First-principles data

ZrAl$_2$O$_5$ (Cmcm) by DFT (PBEsol) (remark: without LO-TO splitting) -> top zone-centre optical mode 837 cm-1
Sn$_2$Cd$_2$AsSb$_3$ (C2), -1.5% uniaxial strain along [100] by DFT (r2SCAN) (remark: without LO-TO splitting) -> top zone-centre optical mode 210 cm-1